Simulation summary

With r²SCAN+rVV10, we obtain for a surface O atom (bonded to 3 In, and to C of the adsorbate; 0.1 Å above the adsorbate-free surface's top heavy atom) beside intact adsorbed acetylacetone (enol) on adsorbate-free In$_2$O$_3$(111) in the bixbyite structure (coverage 0.56 per nm²) (remark: at best metastable, as a reacted form is lower) a min. O-In bond distance of 2.25 Å, a maximum O–In bond length of 2.43 Å and a length of the O-C bond to the adsorbed species of 1.44 Å.